Crystal & Symmetry & Case & Functional & Remark & Result & expt. \\
\hline
orthorhombic Al$_2$GaAsP$_2$ & Imm2 & - & DFT-PBE & - & density 3.318 g/cm3; mean nearest-neighbour distance 2.399 Å; lattice constant a 3.948 Å; unit cell dimension b 11.84 Å; lattice constant c 5.578 Å; average distance from P to its 4 nearest neighbors 2.392 Å & - \\
trigonal GaIn$_2$Te$_2$Se & P3m1 & Ge$_\text{Ga}$, site fraction 1/4 & DFT-PBEsol & - & lattice constant a 4.212 Å; lattice constant c 10.24 Å; mean dopant-site bond length (CN = 6) 2.895 Å; relative change in volume per atom 0.132 % & - \\
tetragonal Al$_{10}$RuTi$_5$ & P4mm & Hf$_\text{Ti}$ (site 3 of 5), with 20% hafnium & DFT-r2SCAN & - & lattice constant a 3.929 Å; lattice constant c 16.34 Å; mean dopant-site bond length (CN = 12) 2.868 Å; relative change in volume per atom 2.088 % & - \\
Ti4CS & I-4m2 & (100) surface, 4.5 Å film & DFT-PBE & - & density of states N(E) averaged over approximately E$_F$ ± 0.2 eV 0.780 states/eV per atom & - \\
tetragonal AlZn$_2$Mn$_3$ & P4/mmm & - & MACE-MPA-0 (machine-learned potential) & - & min. optical phonon freq. at Γ (imag. as negative) 111.8 1/cm & - \\
YRh2 & Fd-3m & neutral Rh vacancy, 24-atom cell, Rh-rich & DFT-r2SCAN & doubtful: it includes the strain energy of another functional's geometry & energy of formation 2.4 eV & - \\
beta-AlGaO$_3$(001) surface & C2/m & thickness t = 16.8 Å & MACE-MPA-0 (machine-learned potential) & - & surface formation energy 1.9 J/m^2 & - \\
RuCoAl2 & P21 & (100) surface, 9.3 Å film & DFT-PBE & - & work function 4.4 eV & - \\
rocksalt HfN(001) surface & - & thickness t = 6.8 Å & DFT-PBEsol & - & surface formation energy 1.7 J/m^2 & - \\
GeSi5N8 & I-4 & neutral N vacancy (next to 3 Si), 28-atom cell & DFT (LDA) & doubtful & net magnetic moment of the simulation cell (spin only) 0.435 μB; largest local magnetic moment (spin contribution) 0.140 μB & - \\
rhombohedral BiSb$_3$(11-20) surface & R3m & thickness t = 8.7 Å & DFT-PBE & - & ionisation energy 4.1 eV & - \\
tetragonal Nb$_2$SiC(110) surface & P4/mmm & thickness t = 9.7 Å & DFT-PBE & - & work function 4.6 eV & - \\
rhombohedral GaBNP(11-20) surface & R3m & thickness t = 9.6 Å & DFT-PBE & - & ionisation energy 5.1 eV & - \\
AgCo3 & Pm-3m & (111) surface, 4.3 Å film & DFT-PBE & - & mean nearest-neighbour distance 2.415 Å; separation of the film's two opposite outermost atomic planes 2.847 Å; shortest nearest-neighbor distance 2.332 Å & - \\
rhombohedral Ga$_2$InAlS$_6$ & R3 & - & DFT-HSE06 & - & calculated electronic band gap 2.2 eV & - \\
trigonal PdTeSe & P3m1 & - & DFT (LDA) & - & density of states N(E) averaged over approximately E$_F$ ± 0.4 eV 0.435 states/eV per atom & - \\
orthorhombic GaIn$_2$(010) surface & Fmmm & thickness t = 7.2 Å & DFT-PBEsol & - & work function 4.1 eV & - \\
CuAu-I Ga$_{0.5}$Al$_{0.5}$As & - & - & GFN1-xTB (tight binding) & - & average volume per atom 23 Å³/atom & - \\
trigonal AlCo$_2$ & P-3m1 & V$_\text{Al}^{0}$, 36-atom host supercell, Al-rich regime & DFT-PBEsol & - & energy of formation 3.3 eV & - \\
rocksalt NaBr(110) surface & Fm-3m & thickness t = 8.5 Å & PBE+D4 & - & surface formation energy 0.3 J/m^2 & NaBr (Fm-3m): surface energy = 0.178 J/m² ((001) face, extrapolated to 0 K, cleavage or contact angle) \\
MgZn2Cd3O6 & C2 & - & revPBE+D3(BJ) & - & average electron effective mass 0.12 m_e & - \\
CaAg & Cmcm & (100) surface, 4.1 Å film & DFT-PBE & - & mean nearest-neighbour distance 2.965 Å; separation of the film's two opposite outermost atomic planes 2.182 Å; shortest nearest-neighbor distance 2.864 Å & - \\
NbN & I41md & (110) surface, 6.2 Å film & DFT-PBE & - & surface formation energy 2.7 J/m^2 & - \\
trigonal Nb$_2$TaZrN$_4$ & P3m1 & -2.4% biaxial strain in the (0001) plane & LAK & - & density of states N(E) averaged over approximately E$_F$ ± 0.4 eV 0.225 states/eV per atom & - \\
La4ZrSi2O12 & R-3 & - & DFT-r2SCAN & doubtful: the cell and its end members may not have kept one structure & mixing energy relative to La$_4$Zr$_3$O$_{12}$ and La$_4$Si$_3$O$_{12}$ in the R-3 structure 7.995 meV per atom & - \\
hexagonal ordered Sn$_{0.5}$Ge$_{0.5}$(11-20) surface & P6$_3$/mmc & thickness t = 8.2 Å & DFT-r2SCAN & - & density of states N(E) averaged over approximately E$_F$ ± 0.2 eV 0.537 states/eV per atom & - \\
β-tin-type InSb & I-4m2 & - & DFT-PBEsol & - & lattice constant a 5.807 Å; lattice constant c 3.171 Å & - \\
rhombohedral InAgTe$_2$(11-20) surface & R3m & thickness t = 4.7 Å & DFT-PBE & - & E$_{vac}$ − E$_{CBM}$ 3.9 eV & - \\
orthorhombic Si$_6$CGe$_5$ & Pmm2 & B$_\text{Si}$ (site 2 of 4), site fraction 1/12 & HSEsol & doubtful: the step to a band edge, which was taken from another method's bands, may not hold here & calculated HOMO-LUMO energy gap ΔE$_{HL}$ 0.000 eV & - \\
trigonal CdSiCS & P3m1 & - & DFT-PBEsol & - & formation energy per atom 0.1 eV/atom & - \\
monoclinic ordered W$_{0.5}$Mo$_{0.5}$Se$_2$ & C2/m & - & PET-OMat-S+D3(BJ) (machine-learned potential) & - & average volume per atom 20 Å³/atom & - \\
trigonal Cu$_2$Ag & P-3m1 & - & DFT (LDA) & - & density of states N(E) averaged over approximately E$_F$ ± 0.2 eV 0.291 states/eV per atom; mean Fermi velocity ⟨v$_F$⟩ 11.24 10⁵ m/s & - \\